We ran harmonic transition-state theory on optB88-vdW//rev-vdW-DF2 on *CH3 → *CH2 + *H over Rh(100) (remark: the same calculation in rev-vdW-DF2 missed its lab check on barriers) and found that its log10 of the forward rate coefficient in s⁻¹ at 200 °C is 9.9, its log10 of the forward rate coefficient in s⁻¹ at 300 °C is 10.4, its log10 of the forward rate coefficient in s⁻¹ at 400 °C is 10.8 and its log10(k_rev/s⁻¹) at 300 °C, per site at unit coverages is 8.4.
We ran harmonic transition-state theory on optB88-vdW//rev-vdW-DF2 on the reaction cyclo[CH2CH2CH2CH2CH2CH2CH2CH2]* → cyclo[CH2CH2CH2CH2CH2CH2CH2CH]* + H* on Al/Cu-terminated η2-CuAl(001) (axes b < c < a) (remark: the same calculation in rev-vdW-DF2 missed its lab check on barriers) and found that its log10 of the forward rate coefficient in s⁻¹ at 200 °C is -2.1, its log10 of the forward rate coefficient in s⁻¹ at 300 °C is 0.4, its log10 of the forward rate coefficient in s⁻¹ at 400 °C is 2.2, its log10(k_rev/s⁻¹) at 300 °C, per site at unit coverages is -0.6 and its base-10 logarithm of the reactive sticking coefficient at 300 °C is -9.9.
When AlCl3* decomposition to AlCl2* + Cl* over Al/Sc-terminated Al3Sc(111) with 10.3 atoms/nm² of predeposited scandium (lateral cell area: 1.16 nm²) is calculated with harmonic transition-state theory on optB88-vdW//rev-vdW-DF2 (remark: the same calculation in rev-vdW-DF2 missed its lab check on clean surfaces' barriers; the program warned about an electronic state; an adsorbed state may be short-lived; it may split as it lands; the surface itself rearranges; may be too fast, as any rise to the separated fragments isn't counted), the log10 of the forward rate coefficient in s⁻¹ at 200 °C is 11.2, the log10 of the forward rate coefficient in s⁻¹ at 300 °C is 11.5 and the log10 of the forward rate coefficient in s⁻¹ at 400 °C is 11.7.
We ran harmonic transition-state theory on r2SCAN+rVV10//rev-vdW-DF2 on the TiSi2(131) surface step CH3CHCH3(ad) → CH3CHCH2(ad) + H(ad) (Strukturbericht C54, Si/Ti-terminated, cell edges a < b < c) (remark: the same calculation in rev-vdW-DF2 missed its lab check on barriers) and found that its log10 of the forward rate coefficient in s⁻¹ at 200 °C is 6.3, its log10 of the forward rate coefficient in s⁻¹ at 300 °C is 7.6, its log10 of the forward rate coefficient in s⁻¹ at 400 °C is 8.5 and its log10(k_rev/s⁻¹) at 300 °C, per site at unit coverages is 8.5.
We ran harmonic transition-state theory on r2SCAN+rVV10//rev-vdW-DF2 on the reaction SiH3N(CH3)2* → N(CH3)2* + SiH3* on Ni/Si-terminated NiSi(111) precovered with 1.9 (Cp) per nm² (lateral cell area: 1.54 nm²) (remark: the same calculation in rev-vdW-DF2 missed its lab check on clean surfaces' barriers; an adsorbed state may be short-lived; a lower path, on which other bonds change too, may exist; may be too fast, as any rise to the separated fragments isn't counted) and found that its log10 of the forward rate coefficient in s⁻¹ at 200 °C is 8.1, its log10 of the forward rate coefficient in s⁻¹ at 300 °C is 8.8 and its log10 of the forward rate coefficient in s⁻¹ at 400 °C is 9.3.
When the reaction Al(N(CH3)2)3* → Al(N(CH3)2)2* + N(CH3)2* on Al-terminated RuAl(100) precovered with 1.9 acac per nm² (1.61 nm² cell, acac: acetylacetonate) is calculated with harmonic transition-state theory on r2SCAN+rVV10//rev-vdW-DF2 (remark: the same calculation in rev-vdW-DF2 missed its lab check on clean surfaces' barriers; the barrier may be far too high, as the path may not begin at the reactant's lowest pose; the layer rearranges into a higher form than its reference, and a lower one may exist; may be too fast, as any rise to the separated fragments isn't counted), the log10 of the forward rate coefficient in s⁻¹ at 200 °C is 1.9, the log10 of the forward rate coefficient in s⁻¹ at 300 °C is 4.1, the log10 of the forward rate coefficient in s⁻¹ at 400 °C is 5.6 and the base-10 logarithm of the reaction probability per incident gas molecule at 300 °C, if not blocked by the layer is 0.0.
We ran harmonic transition-state theory on rev-vdW-DF2 on the reaction Ni(CH2CHCH2)(Cp)* → Ni(Cp)* + CH2CHCH2* on Al/Ni-terminated NiAl(110) precovered with 22.4 Ni per nm² (0.94 nm² cell) (remark: this method missed its lab check on clean surfaces' barriers; the surface itself rearranges; the program warned about an electronic state; an adsorbate's ring lies on the surface, and has nearly left its metal; an adsorbed state may be short-lived; the layer rearranges into a higher form than its reference, and a lower one may exist; only an estimate, as no saddle converged; may be too fast, as any rise to the separated fragments isn't counted) and found that its log10 of the forward rate coefficient in s⁻¹ at 200 °C is 11.2, its log10 of the forward rate coefficient in s⁻¹ at 300 °C is 11.5 and its log10 of the forward rate coefficient in s⁻¹ at 400 °C is 11.7.
When the reaction SiH2Cl2* → SiH2Cl* + Cl* on Si-terminated tetragonal WSi2(112) precovered with 6.4 Br per nm² (1.24 nm² cell) is calculated with harmonic transition-state theory on RPBE//rev-vdW-DF2 (remark: the surface itself rearranges; an adsorbed state may be short-lived; the layer has a lower arrangement that the search missed; the reactant is unbound in this method, so this means little), the log10 of the forward rate coefficient in s⁻¹ at 200 °C is -18.9, the log10 of the forward rate coefficient in s⁻¹ at 300 °C is -13.6 and the log10 of the forward rate coefficient in s⁻¹ at 400 °C is -9.9.